DFT results

compound & functional & Gibbs free energy of grain boundary segregation [eV] & segregation energy at the most favorable site [eV] & ΔV per solute atom [Å³] \\
\hline
Cu with Cr in solid solution (550 K) & r2SCAN meta-GGA & -0.311 & -0.399 & 3.88 \\
Al with Sn in solid solution (550 K) & r2SCAN meta-GGA & -0.681 & -0.892 & 11.1 \\